{"compound": "amorphous InGaZnO4 quenched at 270 K/ps", "system": "O atom (bonded to 3 In at 2.07 to 2.10 Å), defect-free, quenched sample 5", "method": "LAK on r2SCAN geometries", "remark": "such values missed their lab check; a learned potential made the glass", "nuclear quadrupole coupling constant C_Q of ¹⁷O [MHz]": 4.45}